## YTaN<sub>2</sub> [R-3m]
r²SCAN results
mean atomic volume: 12.2 Å3/atom

## MgGeN<sub>2</sub> [R-3m]
r²SCAN results
remark: without LO-TO splitting
highest optical phonon frequency at Γ: 700 cm-1

## CaWSe<sub>4</sub> [I4<sub>1</sub>/a]
r²SCAN results
average electron effective mass: 0.76 m_e

## Mg<sub>4</sub>RhPd<sub>2</sub>Au [R-3m], +2% axial strain along [0001] at fixed cross-section
r²SCAN+SOC results
electronic DOS in a window of about ±0.2 eV centered on the Fermi energy: 0.405 states/eV per atom
strain energy per atom: 3.601 meV/atom
σ<sub>uniaxial</sub> (tensile > 0): 3.575 GPa